Computed values

With DFT-PBEsol, we obtain for the solute In on the (111) surface of Cu in Fm-3m (unreconstructed, with the A step (close-packed, with a square microfacet), on the vicinal (557) surface with terraces 12.4 Å wide, one In per 7.6 Å of step, with In in place of a top-layer Cu atom at the step's foot) a vertical position with respect to the bulk-terminated step edge (positive upward) of -1.52 Å, a lateral offset from the unrelaxed step edge toward the lower terrace of 1.63 Å and a nearest In–Cu separation of 2.52 Å. Calculations on adsorbed SiF3 on tetragonal MoSi2(112) (Si termination, 14.5 F/nm² preadsorbed) (supercell area of 1.24 nm²) with rev-vdW-DF2 (remark: the surface itself rearranges; the layer rearranges into a higher form than its reference, and a lower one may exist; an adsorbed state may be short-lived; the layer has a lower arrangement that the search missed; may include a further rebuilding of the surface) yield a net atoms-in-molecules (AIM) charge of the adsorbate of 0.04 e, a ΔΦ (after minus before adsorption) of 0.13 eV and an upper end of the adsorbate's harmonic vibrational spectrum of 940 cm^-1. With CCSD(T)//ωB97X-D3(BJ), we obtain for dissociative electron attachment to gas-phase RhOBr2 yielding Br⁻ and RhOBr (remark: not checked against measurements; some of this molecule's thresholds have a large triples correction) a thermochemical onset at 0 K of -0.80 eV. Calculations on electron-impact ion-pair formation from gas-phase PdO(OH) yielding PdO⁺ and OH⁻ with r2SCAN-D4//ωB97X-D3(BJ) (remark: not checked against measurements) yield a thermochemical onset at 0 K of 10.28 eV.